At the SevenNet-l3i5 (machine-learned potential) level, Ba3AlO4F (I4/mcm) shows a Hill-averaged shear modulus G_H of 35.33 GPa, an E_Hill of 91.80 GPa, a C11 of 104.3 GPa, a C12 of 62.83 GPa, a C13 of 52.92 GPa and a C33 of 144.1 GPa.

At the hybrid DFT (HSE06) level, cubic Co2MnZn (Fm-3m) (remark: doubtful) shows a lowest optical phonon frequency at Γ (imaginary shown as negative) of 176.8 cm^-1.

At the hybrid DFT (HSE06) level, monoclinic Ba5S6Sn (C2/m) shows a computed E_g of 2.60 eV.

According to HSE06@PBE, a nanosheet of BiSb3SeTe5 (+4% uniaxial strain in its plane, at right angles to a shortest lattice vector) has a computed minimum direct band gap of 1.296 eV.